Calculated properties

Calculations on trigonal Hg3Cd3S2Te4 (P3m1) with PET-OMat-S (machine-learned potential) yield a bulk modulus of 38 GPa.